Calculations on Cu2ZnCa3O6 in P2/m with optB86b-vdW yield a N(E) within ~0.4 eV of EF of 0.147 states/eV per atom.
With r²SCAN+rVV10, we obtain for Al2RhIrRu2Ti2 in I4mm a N(E) within ~0.4 eV of EF of 0.258 states/eV per atom.
Calculations on a neutral B vacancy (next to 2 B and 1 C) in CsB3C5 in Amm2 (36-atom cell) with LDA yield a N(E) within ~0.4 eV of EF of 0.169 states/eV per atom.
Calculations on a neutral Mg vacancy (site 2 of 2) in Mg in R-3m (27-atom cell) with PBE yield a N(E) within ~0.4 eV of EF of 0.459 states/eV per atom.
Calculations on AlW2Ti2C3 in P3m1 with r²SCAN+rVV10 yield a N(E) within ~0.4 eV of EF of 0.279 states/eV per atom.
Calculations on the neutral Ti_Hf defect (next to 4 C and 2 N) in Ti4Hf2C3N3 in P1 (24-atom supercell) with r2SCAN yield a N(E) within ~0.4 eV of EF of 0.303 states/eV per atom.
With BLYP, we obtain for NbTa2N3 in Pmc21 a N(E) within ~0.4 eV of EF of 0.128 states/eV per atom.
With PBEsol, we obtain for bct elemental tin(100) in I4/mmm (film 11.9 angstroms in thickness) a N(E) within ~0.4 eV of EF of 0.623 states/eV per atom.
With revPBE, we obtain for CuAl2 in Cmcm a N(E) within ~0.4 eV of EF of 0.342 states/eV per atom.
With r2SCAN, we obtain for W substituting for Ti in ZrTiSi4 in F222 (25% W) a N(E) within ~0.4 eV of EF of 0.266 states/eV per atom.
Calculations on the neutral V_W defect in epsilon-tungsten hemicarbide (27-atom supercell) with SCAN yield a N(E) within ~0.4 eV of EF of 0.452 states/eV per atom.
With r2SCAN, we obtain for TaTiZnSi in Fmmm a N(E) within ~0.4 eV of EF of 0.493 states/eV per atom.
Calculations on the neutral V_O defect (next to 1 Nb and 2 Ru) in NbRuO4 in Cmmm (24-atom supercell) with PBE yield a N(E) within ~0.4 eV of EF of 0.555 states/eV per atom.
With PBEsol, we obtain for the neutral V_Br defect in Cd2AsBr in P3m1 (36-atom supercell) a N(E) within ~0.4 eV of EF of 0.157 states/eV per atom.
With PBEsol, we obtain for Al3CuNiCo in C2 a N(E) within ~0.4 eV of EF of 0.420 states/eV per atom.
With PBEsol, we obtain for C15 Cr2Ta (remark: doubtful) a N(E) within ~0.4 eV of EF of 0.953 states/eV per atom.
Calculations on pyrite-type SiP2 in Pa-3 with PBE yield a N(E) within ~0.4 eV of EF of 0.130 states/eV per atom.
Calculations on the neutral V_S defect in PtSSe in C2/m (36-atom supercell) with PBE+D3(BJ) yield a N(E) within ~0.4 eV of EF of 0.254 states/eV per atom.
With PBEsol, we obtain for the Sn_Ti defect (next to 6 N) in Nb2Ti2CN3 in Pmmm (1 out of 8) a N(E) within ~0.4 eV of EF of 0.383 states/eV per atom.
Calculations on Nd substituting for La in LaB6 in Pm-3m (1 in 4) with PBEsol (remark: doubtful: a missing or small moment may come from starting with too little spin, or none) yield a N(E) within ~0.4 eV of EF of 0.699 states/eV per atom.
Calculations on the Mn_Mo defect (site 1 of 2) in molybdenum mononitride in P63/mmc (biaxial ε∥ = -0.8% on (0001), doping level 1/16) with r2SCAN yield a N(E) within ~0.4 eV of EF of 0.365 states/eV per atom, a spin polarisation in the vicinity of the Fermi level of 10.52 %, a net spin magnetic moment per cell of 3.408 Bohr magnetons and a maximum local spin moment of 3.377 Bohr magnetons.
Calculations on the Cl_Se defect (next to 3 W) in WNbSe4 in P-6m2 (25% Cl-doped) with LDA yield a N(E) within ~0.4 eV of EF of 0.679 states/eV per atom.
Calculations on the B_C defect (next to 3 Hf and 3 Ti) in TiHf2C3 in P-3m1 (1 out of 12) with PW91 yield a N(E) within ~0.4 eV of EF of 0.188 states/eV per atom.
Calculations on tantalum(IV) carbide in P63/mmc with PBEsol yield a N(E) within ~0.4 eV of EF of 0.381 states/eV per atom.